First-principles data

According to GGA-PBEsol, spinel Ga₂CdO₄ (space group Fd-3m) ((001)-plane biaxial strain: -1%) has a lowest optical phonon at the zone centre (negative if imaginary) of 128.2 cm⁻¹, a mean electronic relative permittivity of 4.572 and a long-wavelength refractive index (mean over directions) of 2.138. At the GGA-PBE level, VZr₂HfN₄ (space group P4mm) ((001)-plane biaxial strain: +2%) shows a volume of 11.8 Å³/atom. At the GGA-PBE level, CrSe₂ (space group Pa-3) shows a net moment of 0.71 μB/atom. According to GFN1-xTB (tight binding), ordered Al₀.₂₅Ga₀.₇₅P (space group P-43m) ((001)-plane biaxial strain: -1.2%) has a volume of 21.9 Å³/atom.